compound, case, functional, remark, "E_seg (layer 9 → layer 1), with that site's H released as ½ H2(g), negative if favorable [eV]"
"strained Si(001)-2x1:H (−1.5% in-plane, negative for compression)", "neutral Te atom on Si's site, 2.29 nm² cell", RPBE//r²SCAN+rVV10, r2SCAN+rVV10 missed its lab check, -1.63